First-principles data

DFT (r2SCAN) run on Pb2SSe (R-3m) finished: lattice constant a = 4.297 Å, lattice constant c = 21.05 Å, density = 7.779 g/cm³, mean distance to the nearest neighbour = 3.020 Å, shortest distance between two atoms = 3.001 Å